Computed values

When Zr2GeP3 (P-4m2, no. 115) is calculated with PET-MAD-S 1.6 (machine-learned potential) (remark: without LO-TO splitting), the highest Γ-point phonon frequency is 311 1/cm.
When ordered W0.75Mo0.25O3 (Pmm2, no. 25) is calculated with SevenNet-l3i5 (machine-learned potential) (remark: without LO-TO splitting), the highest Γ-point phonon frequency is 977 1/cm.
We ran PET-MAD-S 1.6 (machine-learned potential) on Ga4InHgS8 (P-42m, no. 111) (remark: doubtful: it relaxed to a cell whose proportions differ from the given one's by over 8%; without LO-TO splitting) and found that its highest Γ-point phonon frequency is 355 1/cm.
When MnCa2SbO6 (C2/m, no. 12) is calculated with PBEsol (remark: not the ground state; without LO-TO splitting), the highest Γ-point phonon frequency is 713 1/cm.
When Hg4ZnSe4Te (Imm2) is calculated with Stillinger-Weber (force field) (remark: without LO-TO splitting), the highest Γ-point phonon frequency is 298 1/cm.
We ran r2SCAN+D3(BJ) on CSe2 (carbon diselenide) (P42/mnm, no. 136) (remark: without LO-TO splitting) and found that its highest Γ-point phonon frequency is 1304 1/cm.
We ran PET-OMat-S (machine-learned potential) on Mo2NbSi3C6 (P3m1, no. 156) (remark: without LO-TO splitting) and found that its highest Γ-point phonon frequency is 752 1/cm.
We ran PET-OMat-S (machine-learned potential) on In7AlSb8 (Amm2) (remark: without LO-TO splitting) and found that its highest Γ-point phonon frequency is 272 1/cm.
When CrCa2SbO6 (C2/m, no. 12) is calculated with MACE-MPA-0+D3(BJ) (machine-learned potential) (remark: without LO-TO splitting), the highest Γ-point phonon frequency is 764 1/cm.
When MgLa2Li3Al4 (P-4m2) is calculated with HSE06 (remark: without LO-TO splitting), the highest Γ-point phonon frequency is 432 1/cm.
We ran MACE-MPA-0 (machine-learned potential) on AlPtMnNb (F-43m, no. 216) (remark: without LO-TO splitting) and found that its highest Γ-point phonon frequency is 259 1/cm.
When CdK2H4 (I4/mmm, no. 139) (fixed K2MgH4 cell) is calculated with PBEsol (remark: without LO-TO splitting), the highest Γ-point phonon frequency is 1234 1/cm.